Simulation summary

compound & symmetry & system & theory & computed bandgap [eV] \\
\hline
Bi3 Ge1 Sb1 Te7 & P3m1, no. 156 & -1.2% biaxial strain in the (0001) plane & HSE06@PBE & 0.87 \\